With r²SCAN, we obtain for an ordered alloy with B on 1 of 6 Al sites in AlN (space group P63mc) (wurtzite structure, neutral Al5BN6 cell of symmetry P31m, in tension along [0001], other stresses relaxed) (remark: past the peak, where the crystal may have given way) a transverse strain along [2-1-10] at 9.1% tensile strain of -1.3 %.

Calculations on Al (space group Fm-3m) (under a constant hydrostatic tension of 2 GPa, in tension along [100], other stresses relaxed, stress and strain counted from the hydrostatic state) with r²SCAN (remark: past the first instability in r2SCAN) yield a transverse strain along [010] at 35% tensile strain of -4.1 %.

Calculations on Pt (space group Fm-3m) (under uniaxial tension along [110], all other stress components relaxed) with r²SCAN (remark: a lower, probably false magnetic state was set aside) yield a transverse strain along [001] at 5% tensile strain of -3.2 %.

Calculations on TaN (space group P-6m2) (WC-type, [2-1-10] tension under a constant hydrostatic pressure of 4 GPa, other stress components relaxed, stress and strain relative to the hydrostatic state) with r²SCAN yield a lateral strain ε_lat normal to the plane containing the load axis and [0001] at 15% longitudinal tensile strain of -4.1 %, a lateral strain ε_lat normal to the plane containing the load axis and [0001] at 17.5% longitudinal tensile strain of -4.8 %, a lateral strain ε_lat normal to the plane containing the load axis and [0001] at 20% longitudinal tensile strain of -5.6 %, a lateral strain ε_lat normal to the plane containing the load axis and [0001] at 22.5% longitudinal tensile strain of -6.6 %, a lateral strain ε_lat normal to the plane containing the load axis and [0001] at 25% longitudinal tensile strain of -7.8 % and a lateral strain ε_lat normal to the plane containing the load axis and [0001] at 27.5% longitudinal tensile strain of -9.4 %.